DFT results

* ScTiRu2 (Fm-3m), (111) surface, ending in half a plane of Sc over Ru: r²SCAN surface energy 2.65 J m-2
* Au2 Rh1 Sc1 (001) (P4/mmm, #123), terminated by half a plane of Au over ScRh: r²SCAN displacement of surface gold atoms away from the middle of the slab -0.22 Å
* quartz (SiO2) (P3221, #154), pair made of a C-on-Si substitution and a C-on-Si substitution (C_Si–C_Si): r²SCAN (remark: C_Si–C_Si(0) may not be converged) binding energy E_b ((C_Si–C_Si)^0 formed from C_Si^0 + C_Si^0, positive if bound) -0.53 eV
* monoclinic Ga2O3, pair made of a C-on-O substitution and a C-on-O substitution (C_O–C_O): HSE binding energy E_b (Fermi energy at mid-gap, positive if bound) 2.12 eV, binding energy E_b (Fermi energy at the conduction band edge, positive if bound) 2.72 eV, binding energy E_b (neutral pair from neutral constituents, positive if bound) 2.14 eV
* Pt3 S8 Ta2 (010) (Pbam, #55), terminated by S over Pt and S, from the bulk band edges: HSE VBM depth below vacuum 6.10 eV
* Ba3 Ge4 Zn4 (114) (Immm, #71), terminated by Ge over Ge and BaZn: r²SCAN displacement of surface germanium atoms away from the middle of the slab -0.19 Å
* CuNbO3F (P-1), (001) surface, ending in O over F, from the bulk band edges: HSE electron affinity 5.37 eV
* SrGa3AlO7 (C2/c, #15), statistically disordered mixed crystal: HSE computed band gap 4.62 eV
* SrTeO3·H2O (P21/c), (110) surface, ending in Te over H, from the bulk band edges: r²SCAN+rVV10 VBM depth below vacuum 6.21 eV
* C1 O3 Tl2 (C2/m, #12): r²SCAN+rVV10 E_exf 21.7 meV Å⁻², exfoliation energy E_exf 72 meV per atom, single-layer ionization energy (IE) 5.61 eV
* SrPd2P2 (I4/mmm), (001) surface, ending in half a plane of P over Sr: r²SCAN workfunction 3.24 eV
* MgAs4 (P41212), C on As's site, site 8b at 0.07 0.68 0.8: HSE (+1/0) thermodynamic transition level above the valence band edge 0.37 eV, (+1/0) thermodynamic transition level below the conduction band edge 1.10 eV, (0/−1) thermodynamic transition level above the valence band edge 0.48 eV, (0/−1) thermodynamic transition level below the conduction band edge 0.99 eV
* As3 Sb1 Si2 Zn2 (C2, #5), Al-on-Si substitution (Al_Si), under the most favorable growth conditions for the defect: r²SCAN with HSE06 band edges defect formation energy with E_F halfway between the VBM and CBM -0.07 eV
* Cd1 Cu2 Ge1 Se3 Te1 (Cm, #8), In-on-Cd substitution (In_Cd): r²SCAN+rVV10 with HSE06 band edges (remark: further charges may be stable) (+1/0) thermodynamic transition level above the valence band edge 0.79 eV, (+1/0) thermodynamic transition level below the conduction band edge 0.01 eV
* NiIr2F9 (P321): r²SCAN closest Ir–F contact distance 1.94 Å, closest Ni–F contact distance 2.02 Å
* Ca2 Ga1 Te5 Y1 (010) (Cmc21, #36), terminated by Te over Te, from the bulk band edges: r²SCAN+rVV10 electron affinity 4.82 eV
* Si, pair made of a substitutional In dopant and the Cu interstitial (In_Si–Cu_i): HSE (remark: shallow levels aren't counted) sole stable charge state q 0 e
* Ca1 Mn1 Sn1 (101) (P4/nmm, #129), terminated by Ca over Mn, from the bulk band edges: r²SCAN VBM depth below vacuum 2.47 eV
* o-HfO2 (Pca21, #29), pair made of a Sr-on-Hf substitution and an Y-on-Hf substitution (Sr_Hf–Y_Hf): HSE (0/−1) thermodynamic transition level above the valence band edge 0.90 eV, (0/−1) thermodynamic transition level below the conduction band edge 5.19 eV, (−1/−3) thermodynamic transition level above the valence band edge 1.43 eV, (−1/−3) thermodynamic transition level below the conduction band edge 4.65 eV
* cubic Sc2O3 (Ia-3, #206), pair made of a Zr-on-Sc substitution and a Sc-site vacancy (Zr_Sc–V_Sc): PBE0 (remark: the host may rearrange around Zr_Sc–v_Sc(+2); the host may rearrange around Zr_Sc–v_Sc(+1)) (+2/+1) thermodynamic transition level above the valence band edge 1.06 eV
* Ca4O(PO4)2 (P21), (100) surface, ending in Ca over CaO, 2 O and O: r²SCAN displacement of surface calcium atoms away from the middle of the slab -0.18 Å
* As4 Be1 Ge2 Zn1 (I-42m, #121), Zn-site vacancy (V_Zn): r²SCAN with HSE06 band edges number of unpaired electrons in the 0 charge state 0.00, number of unpaired electrons in the -1 charge state 1, number of unpaired electrons in the -2 charge state 0.00
* Cu4TiS4 (I-42m): r²SCAN mean atomic volume 17.2 Å³/atom
* In1 S6 Tb3 (100) (Pnnm, #58), terminated by S over half a plane of Tb, TbS and 2 S: r²SCAN (remark: 4f levels left out) mean of the two principal surface stresses (tension positive) 0.0 N/m
* As4 Ga4 S1 Zn1 (01-120) (R3m, #160), terminated by As4 Ga4 S1 Zn1 over As4 Ga4 S1 Zn1, from the bulk band edges: r²SCAN VBM depth below vacuum 5.18 eV
* rhombohedral AgBiSe2, antisite Bi on the Ag sublattice (Bi_Ag), under the most favorable growth conditions for the defect: r²SCAN with HSE06 band edges (remark: further charges may be stable) defect formation energy ΔH_D,q (q = +2, E_F = E_V) -0.43 eV, defect formation energy ΔH_D,q (q = +1, E_F = E_V) 0.29 eV, defect formation energy ΔH_D,q (q = 0, E_F = E_V) 1.01 eV
* corundum (Al2O3), pair made of a Si-on-Al substitution and a Ti-on-Al substitution (Si_Al–Ti_Al): HSE (remark: shallow levels aren't counted) q_max (most positive stable charge) 2 e, most negative stable charge state -4 e
* Al1.5Rh0.5O3 (R-3c, #167), statistically disordered mixed crystal: HSE computed E_gap with SO coupling 3.78 eV
* In1 P1 S4 (I-4, #82), neutral P-site vacancy (V_P), μ_P at the P-rich limit: r²SCAN E_f 3.32 eV
* α-B6O, C-on-O substitution (C_O): DD-RSH-CAM (remark: further charges may be stable) (0/−1) thermodynamic transition level above the valence band edge 2.39 eV, (0/−1) thermodynamic transition level below the conduction band edge 0.75 eV
* Cs3Nb2Br9 (P63/mmc), (10-11) surface, ending in Br over Cs: r²SCAN+rVV10 displacement of surface bromine atoms away from the middle of the slab -0.06 Å
* Ag2 Ba1 Mg1 O8 V2 (P-3, #147), H interstitial (H_i): r²SCAN with HSE06 band edges zero-phonon transition energy for hole capture by the q = 0 defect 2.95 eV, Franck-Condon shift d_FC for capture of a hole by a center of charge 0 0.96 eV, avg. phonon energy (h⁺ capture at q = 0) 68 meV, lower limit of the Huang-Rhys parameter for hole capture at q = 0 14.0, crossing-point barrier for nonradiative multiphonon hole capture by the center in charge state 0 1.04 eV, PL peak position for radiative hole capture by the 0 charge state 1.99 eV